First-principles data

At the MACE-MPA-0 (machine-learned potential) level, a neutral Ga-on-In antisite (site 2 of 3) in ordered In₀.₆Ga₀.₄N in R3m (30-atom cell, from the pure elements) shows a formation energy of -1.18 eV.
According to PBEsol, neutral interstitial H in ordered InP₀.₄As₀.₂Sb₀.₄ in Cm (30-atom cell, from the pure elements) (remark: doubtful: it includes the strain energy of another functional's geometry) has a formation energy of 1.11 eV.
At the r²SCAN+D3(BJ)-ATM+SOC level, a neutral missing Au atom in Mg₄Au₂Ag₃ in P3̄m1 (36-atom cell, from the pure elements) (remark: doubtful: it includes the strain energy of another functional's geometry) shows a formation energy of 1.78 eV.
According to PBEsol, a neutral Mg vacancy in CaMgAu2 in P4/mmm (32-atom cell, from the pure elements) has a formation energy of 1.75 eV.
At the r²SCAN level, a neutral native Ta interstitial in Ba₃TaSn₂O₉ in P4/mmm (30-atom cell, from the pure elements) shows a formation energy of 4.99 eV.
According to r²SCAN+SOC, a neutral In-on-Ti antisite in Ti₄AgIn₃ in I4/mmm (32-atom cell, from the pure elements) (remark: doubtful: it includes the strain energy of another functional's geometry) has a formation energy of 0.51 eV.
At the PBEsol+D3(BJ) level, a neutral Ge interstitial in Sn5GeSi4 in Cm (30-atom cell, from the pure elements) (remark: doubtful: it includes the strain energy of another functional's geometry) shows a formation energy of 2.21 eV.
According to PBEsol, a neutral native Zn interstitial in LaZnGa₃ in I4mm (25-atom cell, from the pure elements) has a formation energy of 2.88 eV.
At the PBEsol level, a neutral Sn-on-Te antisite (next to 2 Pb and 4 Sn) in SrPb₂SnTe₄ in P4/mmm (32-atom cell, from the pure elements) shows a formation energy of 1.74 eV.
According to r²SCAN, a neutral Li interstitial in ScWF6 in Fm-3m (32-atom cell, from the pure elements) has a formation energy of 0.38 eV.
According to rVV10, a neutral Sn-on-S antisite (next to 3 Pt) in Sn₄PtS₂Se₈ in P3m1 (45-atom cell, from the pure elements) has a formation energy of 0.19 eV.
According to r²SCAN+rVV10, a neutral B interstitial in MoV3Se8 in Pm (24-atom cell, from the pure elements) (remark: doubtful) has a formation energy of 1.12 eV.